First-principles data

* pristine rutile GeO2(110), etch step CF3I(g) → CF3 (on 1 O) + I (on 1 Ge) (CF3I breaking its C-I bond), 1.07 nm² cell: RPBE//r2SCAN+rVV10 (remark: not checked against measurements; sensitive to the slab's thickness) pre-reaction adsorption energy (negative = favorable) 0.14 eV, E(product) − E(separated reactants) -0.36 eV
* Ge4SeS3 (space group P-1, no. 2), Bi_Se defect, an ordered alloy: DFT-HSE06 (remark: not checked against measurements) most positive stable charge state 1 e, lowest stable defect charge state -1 e
* tantalum metal (space group P42/mnm, no. 136), Cr_Ta defect, the lowest of the inequivalent sites: PBEsol on r2SCAN geometries (remark: not checked against measurements) Cr defect formation energy (reference: elemental bulk Cr) 0.09 eV
* amorphous 4:1:1 indium-gallium-zinc oxide, In atom (bonded to 6 O; 3.73 Å from the defect) at interstitial H (charge -1; as H on metal; nearest metals Zn at 1.7 Å, In at 1.9 Å, In at 3.1 Å, Zn at 3.2 Å and In at 3.2 Å): DFT-r2SCAN (remark: not checked against measurements; a learned potential made the glass; usually not the lowest form at this charge; without the cell's charged background, about 0.2 eV higher per unit of positive charge; with the core hole its sign may differ) initial-state chemical shift of the In 1s binding energy from its mean in the defect-free film -0.09 eV, initial-state ΔBE(In 1s) vs. the same atom without the defect -0.03 eV
* reactant complex of the gas-phase abstraction Ni(tmeda)Cl2 + O → Ni(CH3N(CH2)CH2CH2N(CH3)CH3)Cl2 + OH, triplet; tmeda: tetramethylethylenediamine: ωB97M-V//ωB97X-D3(BJ) (remark: not checked against measurements; spin-contaminated) ΔH_298 with respect to the isolated reactants -66.4 kJ mol⁻¹
* FeAl (space group Pm-3m), in shear on (112) along [-1-11], other stresses relaxed: DFT-r2SCAN (remark: a lower, probably false magnetic state was set aside; run without spin, though a magnetic state lies lower at the highest stress; past the first instability in r2SCAN) normal strain εn across the shear plane at γ = 26.2% 4.7 %, normal strain εn across the shear plane at γ = 27.1% 4.9 %, normal strain εn across the shear plane at γ = 28% 5.1 %
* surface reaction Ir(acac)3(ads) → Ir(acac)2(ads) + acac(ads) on Ir(111) at an initial Al coverage of 11.2 nm⁻², 1.61 nm² cell, acac: acetylacetonate: optB88-vdW//rev-vdW-DF2 (remark: the same calculation in rev-vdW-DF2 missed its lab check on clean surfaces' barriers; the surface itself rearranges; the layer rearranges into a higher form than its reference, and a lower one may exist; the search may have missed a lower arrangement of the layer; the clean surface was searched harder than the layer; DFT didn't follow the whole path; the clean surface's value is doubtful; it binds differently on the clean surface) change in apparent activation energy relative to the clean surface, both measured from the gas phase -2.47 eV
* amorphous In-Ga-Zn oxide (In:Ga:Zn = 5:1:6), Zn atom (bonded to 4 O at 1.90 to 2.07 Å), defect-free, quenched sample 7: DFT-r2SCAN (remark: such values missed their lab check; a learned potential made the glass) QCC C_Q for Zn-67 32.9 MHz, quadrupolar asymmetry parameter ηQ 0.59
* 4H polytype of SiC (P6₃mc) with beryllium substituted for 2.78% of its carbon atoms (1.3×10²¹ dopants per cm³), periodic array of neutral dopants, site beside 4 Si (quasi-cubic), at the undoped r2SCAN lattice, site symmetry 3m: DFT-r2SCAN (remark: not checked against measurements; another form is close in energy, and other methods may prefer it) average relative lattice constant change expected on relaxing the supercell 0.419 %, eigenstrain along the c axis 0.681 %, relative change in lattice parameter perpendicular to c at zero stress 0.288 %, linear lattice dilation per unit dopant density 3.12 Å³, theoretical change in Eg due only to the lattice strain from the dopants -0.019 eV
* HZO (space group Pc, no. 7), (La_Zr + Si_Hf) complex, polar orthorhombic phase, Hf and Zr in alternate (001) planes, charge 0, spin 1/2, about C1 symmetry, nucleus: Zr with 7 O at 2.03 to 2.41 Å, 2.05 Å from the atom with the most spin: PBEsol on HSE06 geometries (remark: a lower, rearranged state exists; the isotropic part lacks core polarization) b(⁹¹Zr) (axial hf coupling, A∥ = a + 2b) -0.63 MHz
* Si–N bond-breaking reaction between H3PO4 and Si(OH)3-NHSiH3 (silicon nitride in the cluster approximation) under aqueous conditions, 1 further explicit water, etchant at 1 mol/L, associative path: r2SCAN-D4/SMD//B3LYP-D4 (remark: this method missed its lab check; ωB97M-V's Si-N barriers are far below those from measured etch rates) overall free-energy barrier ΔG‡ (25 °C, largest climb from the reactants or any earlier minimum) 28.8 kJ mol⁻¹, per-bond log10 TST rate (rate in s⁻¹) for 1 M etchant at T = 25 °C 7.7
* amorphous In-Ga-Zn oxide (In:Ga:Zn = 3:2:1), nearest metal to an H on metal at an O vacancy holding one H (charge -1; with two electrons trapped on metals): DFT-r2SCAN (remark: such values missed their lab check, which had only other elements; a learned potential made the glass; most sites may ionize in a larger cell; some sites include a lasting rearrangement of the glass; most sites are probably less stable than at charge +1) mean abs(C_Q) of ¹¹⁵In over 12 sites where the atom is In 269 MHz, smallest ¹¹⁵In NMR quadrupolar coupling magnitude C_Q among 12 sites where the atom in question is indium 56 MHz, max. absolute ¹¹⁵In QCC (C_Q, 12 In sites) 525 MHz, site-to-site variation in the absolute ¹¹⁵In quadrupole coupling constant C_Q (1σ, 12 indium sites) 153 MHz, ¹¹⁵In quadrupole coupling constant magnitude C_Q averaged over the 9 sites where the ¹¹⁵In bonds to 4 O and 1 H 307 MHz, ¹¹⁵In quadrupole coupling constant magnitude C_Q averaged over the 3 sites where the ¹¹⁵In bonds to 5 O and 1 H 153 MHz
* Ni(111) (clean surface), ordered monolayer of the carboxylic acid C13H23F3O2 (R-COOH → RCOO* + ½ H2, R = 12,12,12-trifluorododecyl): r2SCAN+rVV10 on rev-vdW-DF2 geometries (remark: this kind of calculation missed its lab check) packing density with the lowest energy per molecule among 3.21, 3.85 and 4.81 3.85 molecules/nm²
* OH-terminated SiO2(101) (α-cristobalite, single silanols, 4.9 OH nm⁻²), etch step (*CH2)SiF3 + HF(g) → *CH3 + SiF4(g) (HF breaking the last Si-C back bond), 1.63 nm² cell: HSE06-D3(BJ)//r2SCAN+rVV10 with a ωB97M-V cluster correction (remark: r2SCAN+rVV10 missed its lab check on barriers) E(TS) − E(adsorbed reactants) 2.04 eV, transition-state energy relative to the separated reactants 1.46 eV, reverse activation energy relative to the adsorbed products 2.67 eV
* gaseous SeCl(OSiMe3), name: chloro(trimethylsiloxo)selenium: binary-encounter-Bethe (BEB) theory on G0W0 levels//ωB97X-D3(BJ) (remark: not checked against measurements) ⟨σ_ion v⟩ for Maxwellian electrons at kT_e = 2 eV 5.8e-16 m³/s, ⟨σ_ion v⟩ for Maxwellian electrons at kT_e = 3 eV 4.6e-15 m³/s, ⟨σ_ion v⟩ for Maxwellian electrons at kT_e = 5 eV 3e-14 m³/s, ⟨σ_ion v⟩ for Maxwellian electrons at kT_e = 10 eV 1.6e-13 m³/s
* elementary step MoCl4* → MoCl3* + Cl* on Al-covered Mo(110) with 14.3 preadsorbed Al atoms per nm², 1.12 nm² cell: harmonic transition-state theory on RPBE//rev-vdW-DF2 (remark: may be too fast, as any rise to the separated fragments isn't counted; further bonds break past the saddle) log10 of the fraction of gas-phase collisions with the surface that lead to reaction at 300 °C 0.0
* Si0.5Ge0.5(100) slab with one Si-bound OH and one Ge-bound H per dimer, alternating between the two sides of the row, C atom (in C2H6Al; bonded to 3 H and Al; one of 2 alike) of reacted AlMe3 (split into C2H7AlO (with OH from the slab, with no bond to the surface) and CH3 (on Si)), coverage 0.82 per nm²: HSE06 ΔSCF on r2SCAN+rVV10 geometries (remark: its lab check passed, but had no case like this; one random arrangement of the alloy; other products may be lower) C 1s binding energy (referenced to the vacuum level of the adsorbate-free surface, calibrated to one measured line) 288.19 eV
* monoclinic gallium(III) oxide, (F_O + Sn_Ga) complex, charge 0, on the O site with 3 Ga at 1.84 to 1.94 Å and the Ga site with 6 O at 1.94 to 2.07 Å, atom: F with 2 Ga at 1.90 to 2.02 Å and 2 O at 2.45 to 2.47 Å, part of the defect: HSE06 ΔSCF on r2SCAN geometries (remark: such values missed their lab check, which had only other elements) F 1s BE shift referenced to the fluorine-on-oxygen defect with charge +1 -1.62 eV
* first intermediate in the aqueous cleavage of the Si-F bond of Si(SiH3)3-F (a cluster model of silicon after a halogen's etch) by water, 2 further explicit waters, in pure water, associative path; at this point: adduct: ωB97M-V/SMD//B3LYP-D4 Wiberg bond index of the Si–F bond to the leaving group 0.40, IAO partial charge of the central Si 0.74 e, IAO charge on the leaving F -0.67 e, Wiberg bond order of the new Si–O bond 0.51
* cubic aluminium phosphide, B_P defect, neutral, 2 unpaired electrons: DFT-r2SCAN (remark: rough, as its electronic state depends on the k-points) minimum principal value of the onsite force-constant tensor Φii of the boron atom 5.1 eV/Å², on-site IFC of B (intermediate axis) 5.4 eV/Å², on-site force constant of B along the stiffest direction 10.4 eV/Å²
* hafnon (hafnium orthosilicate), Au_Si defect: DFT-r2SCAN (remark: the spin is unsure) unpaired-spin count for q = +1 0.0, unpaired-spin count for q = 0 1, unpaired-spin count for q = -1 0.0, unpaired-spin count for q = -2 1, unpaired-spin count for q = -3 0.0, m_loc(Au), q = 0, PAW-sphere projection 0.28 μB
* diffusion of the interstitial F along the Σ3 (111)[1-10] symmetric tilt grain boundary in CsCl-type RhAl: DFT-r2SCAN (remark: not checked against measurements) migration barrier along [1-10] 1.07 eV, migration barrier along [11-2] 1.07 eV, lowest-direction migration energy relative to bulk 0.41 eV, migration barrier in the easiest direction minus the bulk's, plus the segregation energy -1.58 eV
* (0001)-oriented beta-Si3N4 with surface concentrations of 6.0 NH2/nm2 and 6.0 NH/nm2, reaction N-H* + BMe3 → N-BMe2* + CH4 (first ligand exchange), 1.50 nm² cell: transition-state theory on HSE06-D3(BJ)//r2SCAN+rVV10 (remark: r2SCAN+rVV10 missed its lab check on barriers) log_10 r for barrier crossing from the gas phase (r in s⁻¹ per unoccupied site, p = 1 Torr, T = 100 °C) -8.7, log_10 r for barrier crossing from the gas phase (r in s⁻¹ per unoccupied site, p = 1 Torr, T = 200 °C) -7.0, log_10 r for barrier crossing from the gas phase (r in s⁻¹ per unoccupied site, p = 1 Torr, T = 300 °C) -5.9, log_10 r for barrier crossing from the gas phase (r in s⁻¹ per unoccupied site, p = 1 Torr, T = 400 °C) -5.1, decadic logarithm of the unimolecular rate constant (s⁻¹) for reaction of the adsorbed complex at 100 °C -6.4, decadic logarithm of the unimolecular rate constant (s⁻¹) for reaction of the adsorbed complex at 200 °C -2.2
* adsorbate-free cubic-phase TaN(100) with structural distortion, surface Ta atom (bonded to 5 N, and to C of the adsorbate; 0.6 Å below the adsorbate-free surface's top heavy atom; one of 2 alike) beside reacted CF (split into C (on N and Ta) and F (on Ta)), coverage 0.65 per nm²: r2SCAN on r2SCAN+rVV10 geometries (remark: the thin slab distorts; the surface is metastable, as it has a lower form; other products may be lower) initial-state Bader charge of Ta (no core hole) 1.88 e, q_Bader(Ta) with the core hole (hole charge included) 1.38 e